Simulation summary

Compound & Space group & Theory & Result \\
\hline
GaInTe$_{3}$ & No. 9 & r²SCAN+rVV10 & density 5.62 g/cm³; energy above competing phases 3 meV/atom; cohesive energy 3.04 eV/atom \\
Cu$_{2}$AgPS$_{4}$ & No. 31 & r²SCAN & density 4.45 g/cm³; energy above competing phases -2 meV/atom; cohesive energy 3.56 eV/atom \\
CeMn2Ge4O12 & P4/nbm & r²SCAN & density 5.13 g/cm³; energy above competing phases -2 meV/atom; cohesive energy 5.32 eV/atom; states at Fermi level 0.37 per eV per atom \\
Hf5C4N & Immm & r²SCAN & density 12.87 g/cm³; energy above competing phases -2 meV/atom; cohesive energy 8.06 eV/atom; states at Fermi level 0.14 per eV per atom \\
Mg5CdS6 & C2/m & r²SCAN+rVV10 & density 3.28 g/cm³; energy above competing phases 19 meV/atom; cohesive energy 3.93 eV/atom \\
SrZnNi(PO4)2 & P-1 & r²SCAN+U & density 4.35 g/cm³; energy above competing phases 3 meV/atom \\
Rh$_{4}$Fe$_{3}$Si & No. 139 & r²SCAN & density 9.58 g/cm³; energy above competing phases 19 meV/atom; cohesive energy 5.46 eV/atom; states at Fermi level 0.48 per eV per atom \\
Al$_{6}$Cd$_{4}$O$_{12}$Te & No. 217 & r²SCAN+rVV10 & density 4.31 g/cm³; energy above competing phases 22 meV/atom; cohesive energy 5.36 eV/atom \\